{"formula": "TiO₂", "sg": "P3₂21, no. 154", "case": "+1.6% [11̄00] uniaxial strain, lateral dimensions fixed", "xc": "GFN1-xTB (tight binding)", "remark": "doubtful", "hole mass (harmonic mean over directions) [m_e]": 2.669, "measured": "unstrained TiO2 (anatase, I41/amd): hole mass = 0.8 m_e (298 K)"}
{"formula": "YIn₂GaO₆", "sg": "R3, no. 146", "xc": "DFT (PBEsol)", "hole mass (harmonic mean over directions) [m_e]": 1.820}
{"formula": "CaCdF₄", "sg": "R3̄m, no. 166", "case": "+2.25% isotropic strain within the (101̄0) plane", "xc": "DFT-LDA", "remark": "doubtful", "hole mass (harmonic mean over directions) [m_e]": 3.659}
{"formula": "HfZrO₄", "sg": "Pc, no. 7", "xc": "DFT (PBEsol)", "hole mass (harmonic mean over directions) [m_e]": 1.806}
{"formula": "HfGeSiO6", "sg": "P2", "xc": "DFT (PBE)", "remark": "doubtful", "hole mass (harmonic mean over directions) [m_e]": 2.641}
{"formula": "SrCa₂F₆", "sg": "I4/mmm, no. 139", "case": "+2% isotropic strain within the (001) plane", "xc": "DFT (PBE)", "hole mass (harmonic mean over directions) [m_e]": 2.143, "energy relative to the unstrained cell [meV/atom]": 5.512, "mean in-plane stress, positive in tension [GPa]": 2.903}
{"formula": "ZnSnO₂", "sg": "P4mm, no. 99", "xc": "r2SCAN+D3(BJ)", "hole mass (harmonic mean over directions) [m_e]": 2.007}
{"formula": "BiSbSeTe2", "case": "sheet, +1% biaxial strain in its plane", "xc": "DFT (PBE)", "hole mass (harmonic mean over directions) [m_e]": 0.571, "energy relative to the unstrained cell [meV/atom]": 1.296, "mean in-plane stress, positive in tension [N/m]": 0.742}
{"formula": "Ga₂SeS", "sg": "P6₃mc, no. 186", "case": "uniaxially strained by +1% along [11̄00]", "xc": "mBJ", "hole mass (harmonic mean over directions) [m_e]": 0.479}
{"formula": "KInTe₂", "sg": "I4/mcm, no. 140", "case": "+1.5% isotropic strain within the (110) plane", "xc": "GLLB-SC", "hole mass (harmonic mean over directions) [m_e]": 0.737}
{"formula": "CuAlS2", "sg": "R-3m", "xc": "PBE+D3(BJ)", "remark": "doubtful", "hole mass (harmonic mean over directions) [m_e]": 0.704, "measured": "CuAlS2 (I-42d): hole mass = 1.1 m_e (single crystal, heavy holes, topmost valence band V1, from exciton translation mass 1.0-1.3, exciton reflectivity analysis)"}
{"formula": "Cd₃SeTe₂", "sg": "Imm2, no. 44", "case": "-0.75% isotropic strain within the (010) plane", "xc": "r2SCAN+rVV10", "hole mass (harmonic mean over directions) [m_e]": 0.211, "energy relative to the unstrained cell [meV/atom]": 0.925, "mean in-plane stress, positive in tension [GPa]": -0.517}
{"formula": "BeCd₃S₂Se₂", "sg": "P3m1, no. 156", "xc": "DFT (PBEsol)", "hole mass (harmonic mean over directions) [m_e]": 0.332}
{"formula": "YTaO₄", "sg": "P4̄m2, no. 115", "case": "under 3 GPa", "xc": "DFT (PBE)", "hole mass (harmonic mean over directions) [m_e]": 1.391}
{"formula": "Sc₂GaN₃", "sg": "C2/m, no. 12", "case": "uniaxially strained by -3% along [100]", "xc": "DFT (PBE)", "hole mass (harmonic mean over directions) [m_e]": 0.530, "energy relative to the unstrained cell [meV/atom]": 11.53, "uniaxial stress, positive in tension [GPa]": -11.23}
{"formula": "LaLuAl2O6", "sg": "R32", "xc": "DFT (PBE)", "remark": "doubtful", "hole mass (harmonic mean over directions) [m_e]": 0.948}